{"compound": "ZrRuAl", "space_group": "Cmcm, orthorhombic", "method": "PET-MAD-S 1.6 (machine-learned potential)", "softest optical mode frequency at q = 0 (negative if unstable) [1/cm]": 126.6}